Simulation summary

With r2SCAN+U, we obtain for triclinic Na₄Cu(P₃O₉)₂·4H₂O (P1̄) an opposite-spin valence band edge below the VBM of 0.22 eV and an energy separation between the spin-up and spin-down conduction band minima of 2.66 eV.
Calculations on NaNiCo2F8 (Cmmm) with r2SCAN+U yield an opposite-spin valence band edge below the VBM of 1.20 eV and an energy separation between the spin-up and spin-down conduction band minima of 3.88 eV.
Calculations on tetragonal Ba₂MnSbO₆ (I4/mmm) with r2SCAN+U yield an opposite-spin valence band edge below the VBM of 0.46 eV and an energy separation between the spin-up and spin-down conduction band minima of 1.73 eV.
With r2SCAN+rVV10, we obtain for C10H12N2NiO6S2 (P-1) an opposite-spin valence band edge below the VBM of 0.15 eV and an energy separation between the spin-up and spin-down conduction band minima of 0.02 eV.
With r2SCAN+rVV10, we obtain for monoclinic C₁₆H₁₂I₂MnN₈ (C2/c) an opposite-spin valence band edge below the VBM of 0.98 eV and an energy separation between the spin-up and spin-down conduction band minima of 0.07 eV.
Calculations on triclinic Fe₂Ti₃Sn(PO₄)₆ (P1) with r2SCAN+U yield an opposite-spin valence band edge below the VBM of 2.67 eV and an energy separation between the spin-up and spin-down conduction band minima of 0.34 eV.
Calculations on monoclinic Cs₃Ca₂NpS₆ (C2/m) with r2SCAN+rVV10 yield an opposite-spin valence band edge below the VBM of 0.58 eV and an energy separation between the spin-up and spin-down conduction band minima of 0.91 eV.
With r2SCAN+U+rVV10, we obtain for monoclinic FeUCl₆ (C2/m) an opposite-spin valence band edge below the VBM of 1.38 eV and an energy separation between the spin-up and spin-down conduction band minima of 0.91 eV.
Calculations on monoclinic K₂CuF₈ (C2/m) with r2SCAN yield an opposite-spin valence band edge below the VBM of 0.50 eV and an energy separation between the spin-up and spin-down conduction band minima of 0.53 eV.
With r2SCAN, we obtain for monoclinic Ca₇CuPt₂O₁₂ (C2) an opposite-spin valence band edge below the VBM of 0.03 eV and an energy separation between the spin-up and spin-down conduction band minima of 1.54 eV.
Calculations on orthorhombic Mn₂PuO₆ (Pnnm) with r2SCAN+U yield an opposite-spin valence band edge below the VBM of 1.25 eV and an energy separation between the spin-up and spin-down conduction band minima of 1.56 eV.
Calculations on Eu(NH3)2(BH4)2 (Pbcn) with r2SCAN+rVV10 yield an opposite-spin valence band edge below the VBM of 4.70 eV and an energy separation between the spin-up and spin-down conduction band minima of 0.11 eV.
With r2SCAN+U, we obtain for tetragonal LiFeAlF₆ (P4₂nm) an opposite-spin valence band edge below the VBM of 1.86 eV and an energy separation between the spin-up and spin-down conduction band minima of 0.56 eV.
With r2SCAN+U, we obtain for trigonal InVF₆ (P3̄1c) an opposite-spin valence band edge below the VBM of 3.35 eV and an energy separation between the spin-up and spin-down conduction band minima of 1.22 eV.
Calculations on Ra6EuCl2F12 (P-6) with r2SCAN yield an opposite-spin valence band edge below the VBM of 5.38 eV and an energy separation between the spin-up and spin-down conduction band minima of 0.07 eV.
With r2SCAN, we obtain for double perovskite Sr₂EuSbO₆ an opposite-spin valence band edge below the VBM of 0.83 eV and an energy separation between the spin-up and spin-down conduction band minima of 3.40 eV.
With r2SCAN+U, we obtain for monoclinic CrSnF₄ (C2/c) an opposite-spin valence band edge below the VBM of 1.88 eV and an energy separation between the spin-up and spin-down conduction band minima of 0.34 eV.
Calculations on Rb2NaCeAt6 (Fm-3m) with r2SCAN+rVV10 yield an opposite-spin valence band edge below the VBM of 0.97 eV and an energy separation between the spin-up and spin-down conduction band minima of 0.90 eV.
Calculations on monoclinic PdGaTeO₆ (C2/c) with r2SCAN yield an opposite-spin valence band edge below the VBM of 0.38 eV and an energy separation between the spin-up and spin-down conduction band minima of 0.21 eV.
Calculations on RbNpN2 (C2/m) with r2SCAN yield an opposite-spin valence band edge below the VBM of 0.53 eV and an energy separation between the spin-up and spin-down conduction band minima of 0.26 eV.
Calculations on monoclinic Tl₃V₂Cl₉ (Cm) with r2SCAN+U+rVV10 yield an opposite-spin valence band edge below the VBM of 0.11 eV and an energy separation between the spin-up and spin-down conduction band minima of 0.03 eV.
Calculations on monoclinic KPuP₂S₇ (P2₁/c) with r2SCAN yield an opposite-spin valence band edge below the VBM of 1.05 eV and an energy separation between the spin-up and spin-down conduction band minima of 1.10 eV.
Calculations on triclinic VO₂ (P1̄) with r2SCAN+U yield an opposite-spin valence band edge below the VBM of 1.67 eV and an energy separation between the spin-up and spin-down conduction band minima of 0.86 eV.
Calculations on triclinic C₂₀H₁₄CuN₁₀O₁₄S₄ (P1̄) with r2SCAN+rVV10 yield an opposite-spin valence band edge below the VBM of 0.01 eV and an energy separation between the spin-up and spin-down conduction band minima of 0.16 eV.
With r2SCAN, we obtain for monoclinic CsYbP₂O₇ (P2₁/c) an opposite-spin valence band edge below the VBM of 0.34 eV and an energy separation between the spin-up and spin-down conduction band minima of 4.57 eV.
Calculations on triclinic Li₄ReO₅ (P1̄) with r2SCAN yield an opposite-spin valence band edge below the VBM of 2.46 eV and an energy separation between the spin-up and spin-down conduction band minima of 0.34 eV.
Calculations on rhombohedral NaSr₃UO₆ (R3̄c) with r2SCAN+U yield an opposite-spin valence band edge below the VBM of 1.44 eV and an energy separation between the spin-up and spin-down conduction band minima of 0.21 eV.
Calculations on SrCrF4 (C2/c) with r2SCAN+U yield an opposite-spin valence band edge below the VBM of 4.10 eV and an energy separation between the spin-up and spin-down conduction band minima of 0.27 eV.
With r2SCAN+U, we obtain for orthorhombic CaAg₂NiF₆ (Pmmn) an opposite-spin valence band edge below the VBM of 0.14 eV and an energy separation between the spin-up and spin-down conduction band minima of 0.02 eV.
With r2SCAN, we obtain for triclinic La₆RhGe₂S₁₄ (P1) an opposite-spin valence band edge below the VBM of 0.79 eV and an energy separation between the spin-up and spin-down conduction band minima of 0.19 eV.
With r2SCAN+rVV10, we obtain for cubic MgCr₂Te₄ (Fd3̄m) an opposite-spin valence band edge below the VBM of 0.16 eV and an energy separation between the spin-up and spin-down conduction band minima of 0.57 eV.
With r2SCAN+U+rVV10, we obtain for KSrCrCl6 (P-31c) an opposite-spin valence band edge below the VBM of 0.19 eV and an energy separation between the spin-up and spin-down conduction band minima of 1.31 eV.